Calculated properties

diamond(111), with one H on each top C atom, after replacing 18.3 H per nm² by Cl, 0.88 nm² cell; r2SCAN+rVV10 (remark: a rebuilt layer, which a real surface needn't reach); number of broken back bonds per cell: 16
initially clean anatase TiO2(001) after adsorption of 1.6 HCl/nm², 1.28 nm² slab cell; r2SCAN+rVV10 (remark: a rebuilt layer, which a real surface needn't reach; the starting surface has a lower form); number of broken back bonds per cell: 2
GaN(10-10) terminated by one OH per top Ga and one H per top N, after OH→F substitution of 2.0 per nm², 0.99 nm² slab cell; r2SCAN+rVV10; number of broken back bonds per cell: 0
O-covered Rh(111) at a coverage of 5.4 O atoms/nm², starting from the clean surface, 0.75 nm² slab cell; r2SCAN+rVV10 (remark: r2SCAN+rVV10's magnetism here may be an artefact); number of broken back bonds per cell: 0